Q: What does r2SCAN+rVV10//rev-vdW-DF2 give for the reaction Hf(cyclo[CCHCHCHCH])(N(CH3)2)3* → Hf(N(CH3)2)3* + cyclo[CCHCHCHCH]* on Si-terminated HfSi(210) (axes b < c < a) (remark: this method puts whole depositions too far uphill; an adsorbate's ring lies on the surface, and has nearly left its metal)?
A: The reaction energy (each species adsorbed separately) is -0.36 eV.

Task: estimate the RPBE//rev-vdW-DF2 result for CH$_3$OH(ad) → CH$_2$OH(ad) + H(ad) on Mo(110) with toluene precoverage 1.1 nm⁻² (1.75 nm² cell) (remark: not checked against measurements).
Answer: reaction energy (each species adsorbed separately) -0.06 eV

Q: What does RPBE//rev-vdW-DF2 give for adsorbed Al(CH$_3$)$_3$ splitting into adsorbed Al(CH$_3$)$_2$ and adsorbed CH$_3$ on the Al-terminated (110) facet of Al$_3$Ta, precovered with 3.6 N(CH$_3$)$_2$ nm⁻² (1.4 nm² cell) (remark: this method puts whole depositions too far uphill; it may split as it lands; the layer rearranges into a higher form than its reference, and a lower one may exist)?
A: The reaction energy (each species adsorbed separately) is 0.49 eV.

Task: estimate the optB88-vdW//rev-vdW-DF2 result for the reaction ZrF$_2$* + H* → ZrF* + HF* on Al-terminated D023-ZrAl$_3$(110) (remark: this method puts whole depositions too far uphill).
Answer: reaction energy (each species adsorbed separately) 2.13 eV

Q: What does ωB97M-V//r2SCAN+rVV10 give for the ligand transfer O* + SOCl2 → O-SOCl* + Cl*, which hands Cl to a top Sc atom (originally bonded to 5 O) on bare bixbyite Sc2O3(111) (1.67 nm² cell) (remark: not checked against measurements; the ligand ends on another atom)?
A: The reaction energy (from the separated reactants to the product) is -3.38 eV and the reaction energy (from the separated reactants to the product, at the best site found) is -3.56 eV.

Q: What does r2SCAN on r2SCAN+rVV10 geometries give for the reaction Ge-Se + HF → Ge-F + H-Se of one molecule with one Ge-Se bond in a-GeSe (lowest found in a search over such bonds) (remark: the same calculation in r2SCAN+rVV10 missed its lab check on reaction energies; a learned potential made the glass)?
A: The reaction energy (from the free gas and the empty glass, negative if favourable) is -0.13 eV.

Q: What does rev-vdW-DF2 give for the reaction SiHBr3* → SiHBr2* + Br* on Si-terminated ZrSi2(021) (axes c < a < b) (remark: not checked against measurements)?
A: The reaction energy (each species adsorbed separately) is -1.77 eV.

Q: What does rev-vdW-DF2 on r2SCAN+rVV10 geometries give for the reaction Si-N + CH3OH → Si-OCH3 + H-N of one molecule with one Si-N bond in SiOCN glass (H atomic fraction 11%, model stoichiometry Si$_{40}$O$_{40}$N$_{18}$C$_{10}$H$_{14}$) (at one 1.75 Å bond picked for a low product, with the attacked Si bonded to 2 O and 2 N, and the leaving N to 3 Si at angles of 125° and 126° to the bond) (remark: the same calculation in r2SCAN+rVV10 missed its lab check on reaction energies; the glass is a bond-switching model)?
A: The reaction energy (from the free gas and the empty glass, negative if favourable) is -1.23 eV.

Task: estimate the PBE0-D3(BJ) on r2SCAN+rVV10 geometries result for the reaction Nb-O + HF → Nb-F + H-O of one molecule with one Nb-O bond in a-Nb$_2$O$_5$ (at one 3.99 Å bond picked for a low transition state, with the attacked Nb bonded to 6 O, and the leaving O to 2 Nb at angles of 55° and 167° to the bond) (remark: the same calculation in r2SCAN+rVV10 missed its lab check on reaction energies; a learned potential made the glass; other bonds change too; the search is unsure in glasses with a metal; the molecule falls apart with no barrier; the attacked bond doesn't fully break; counted from a lower form of the glass).
Answer: reaction energy (from the free gas and the empty glass, negative if favourable) -1.35 eV

Q: What does RPBE//rev-vdW-DF2 give for cyclo[CH(SiI$_2$)CHCHCHCH]* dissociating to (Cp)* + SiI$_2$* on the molybdenum/silicon-terminated tetragonal MoSi$_2$(110) surface (remark: not checked against measurements)?
A: The reaction energy (each species adsorbed separately) is 0.46 eV.

Q: What does RPBE//rev-vdW-DF2 give for CH$_3$CH$_2$OH* → CH$_3$CH$_2$O* + H* on EtCp-precovered Ir(111) (1.9 EtCp/nm²) (1.61 nm² cell) (remark: not checked against measurements)?
A: The reaction energy (each species adsorbed separately) is 0.38 eV.

Task: estimate the RPBE//rev-vdW-DF2 result for the reaction Ti(CH3)2Cp2* → Ti(CH3)2(Cp)* + (Cp)* on Si/Ti-terminated C54-TiSi2(131) (axes a < b < c) (remark: this method puts whole depositions too far uphill).
Answer: reaction energy (each species adsorbed separately) -1.52 eV

Q: What does r2SCAN+rVV10//rev-vdW-DF2 give for the surface dissociation step CH$_3$CHCHC(CH$_3$)O* + * → CH$_3$CCHC(CH$_3$)O* + H* on Al/Ru-terminated RuAl(110) (remark: not checked against measurements; the slab's lower magnetic state isn't used)?
A: The reaction energy (each species adsorbed separately) is -0.20 eV.

Q: What does r2SCAN+rVV10 give for the reaction O-AlMe(OH)* + H2O → O-Al(OH)2* + CH4 (co-reactant's ligand exchange; following O-H* + AlMe3 → O-AlMe2* + CH4 and then O-AlMe2* + H2O → O-AlMe(OH)* + CH4; the grafted Al is bonded to one O and one OH of the surface) on hydroxylated α-cristobalite SiO$_2$(101) (single silanols, 4.9 OH/nm²) (1.63 nm² cell) (remark: not checked against measurements)?
A: The reaction energy (from the separated reactants to the separated products) is -1.41 eV, the reaction energy (from the separated reactants to the separated products, at the best site found) is -1.52 eV, the reaction energy (from the separated reactants to the adsorbed products, before desorption) is -1.57 eV and the desorption energy of the gaseous product is 0.15 eV.

Q: What does optB88-vdW//rev-vdW-DF2 give for the elementary step CHC* + O* → C2* + OH* on Rh(100) (remark: not checked against measurements)?
A: The reaction energy (each species adsorbed separately) is 0.76 eV.

Task: estimate the rev-vdW-DF2 result for the reaction SiH$_2$SiH$_2$* → 2 SiH$_2$* on Si-terminated Mo$_3$Si(110) precovered with 17.7 F per nm² (1.35 nm² cell) (remark: not checked against measurements; the surface itself rearranges; only a state on top of the layer, and a chemisorbed one may have been missed; the layer rearranges into a higher form than its reference, and a lower one may exist; an adsorbed state may be short-lived).
Answer: reaction energy (each species adsorbed separately) 0.99 eV